DFT (PBEsol) predicts that neutral hydrogen at an interstitial site in GaAl<sub>6</sub>As<sub>6</sub>Sb (space group R3m, rhombohedral) (42-atom cell, μ<sub>i</sub> = μ<sub>i</sub>(pure element)) (remark: doubtful) has a formation energy E<sub>f</sub> of 1.66 eV.
DFT (r2SCAN) predicts that a neutral zinc vacancy in HfRh<sub>2</sub>Zn (space group P4/mmm, tetragonal) (32-atom cell, μ<sub>i</sub> = μ<sub>i</sub>(pure element)) has a formation energy E<sub>f</sub> of 2.34 eV.